{"compound": "GeTe3S", "space_group": "Cm", "method": "optB88-vdW", "theoretical bandgap energy [eV]": 0.00}
{"compound": "Pd3Ni3Cd2N2", "space_group": "P4mm", "method": "DFT-PBEsol", "density of electronic states g(E) within roughly 0.2 eV on either side of the Fermi level [states/eV per atom]": 0.616}
{"compound": "Al8PAs6Sb", "space_group": "Pmm2", "method": "DFT-PBEsol", "mass per unit volume [g/cm³]": 3.640, "mean nearest-neighbour distance [Å]": 2.449, "lattice constant a [Å]": 8.089, "unit-cell parameter b [Å]": 8.093, "cell parameter along the c axis [Å]": 5.701, "mean bond length between the Al site and its 4 nearest neighbours [Å]": 2.476}
{"compound": "NiCo3Si8", "space_group": "Cmmm", "method": "DFT (LDA)", "theoretical bandgap energy [eV]": 0.00}